Simulation summary

compound, theory, remark, segregation energy from its most stable site in bulk W (negative if bound) [eV]
Ti diffusion along the Σ9 (114)[1-10] symmetric tilt grain boundary in bcc W, DFT-PBEsol, the same calculation in r2SCAN missed its lab check, -0.37